DFT results

HSE06 ΔSCF on r2SCAN geometries predicts that a pair made of an Y dopant on a Ca site and interstitial F (Y_{Ca}–F_{i}) in fluorite calcium fluoride (charge 0, atom: Y with 9 F at 2.27 to 2.37 Å, part of the defect) (remark: such values missed their lab check, which had only other elements) has an Y 3d binding energy minus that of yttrium substituting for calcium in charge state +1 of -0.64 eV.
PBEsol ΔSCF on r2SCAN geometries gives Y on Hf's site next to interstitial H in HfZrO4 (Pc) (polar orthorhombic phase, Hf and Zr in alternate (001) planes, charge -2, atom: Y with 7 O at 2.23 to 2.43 Å and 1 H at 2.38 Å, part of the defect) (remark: such values missed their lab check, which had only other elements) an Y 3d binding energy minus that of yttrium substituting for hafnium in charge state -1 of 0.08 eV.
r2SCAN ΔSCF gives a Bi dopant on an Y site (Bi_{Y}) in cubic yttria (Ia-3) (charge 0, on the Y site with 6 O at 2.28 Å, atom: Y with 6 O at 2.28 to 2.29 Å, 5.3 Å from the defect) (remark: such values missed their lab check, which had only other elements) a ΔEB(Y 3d) relative to the same site in the perfect lattice of -0.03 eV, an Y 3d XPS chemical shift vs. the mean of all yttrium sites in the defect-free crystal of 0.05 eV, an initial-state term of ΔEB(Y 3d) (defective minus perfect crystal, same site) of -0.03 eV and a final-state relaxation contribution to the Y 3d BE shift from the perfect-lattice value at the same site of 0.00 eV.
r2SCAN ΔSCF predicts that a pair made of an O dopant on a N site and an Y dopant on an Al site (O_{N}–Y_{Al}) in wurtzite aluminum nitride (P6_3mc) (charge -1, atom: Y with 4 N at 2.17 to 2.88 Å and 1 O at 2.18 Å, part of the defect) (remark: such values missed their lab check, which had only other elements) has an Y 3d binding energy minus that of yttrium substituting for aluminum in charge state 0 of -1.11 eV, an Y 3d BE shift due to initial-state effects, relative to the Y-on-Al defect at q = 0 of -0.68 eV and a final-state contribution to the Y 3d core-level shift relative to Y on the Al site in charge state 0 of -0.43 eV.
PBEsol ΔSCF on r2SCAN geometries gives a pair made of an Y dopant on a Zr site and an O monovacancy (Y_{Zr}–V_{O}) in zircon-type ZrSiO4 (charge -1, atom: Y with 7 O at 2.23 to 2.39 Å, part of the defect) (remark: such values missed their lab check, which had only other elements) an Y 3d binding energy minus that of yttrium substituting for zirconium in charge state -1 of 0.10 eV.
PBEsol ΔSCF on r2SCAN geometries predicts that C on O's site next to Y on Hf's site in monoclinic HfO2 (P21/c) (charge +3, on the O site with 3 Hf at 2.04 to 2.14 Å, atom: Y with 6 O at 2.15 to 2.35 Å and 1 C at 2.70 Å, part of the defect) (remark: such values missed their lab check, which had only other elements) has an Y 3d binding energy minus that of yttrium substituting for hafnium in charge state -1 of 1.35 eV.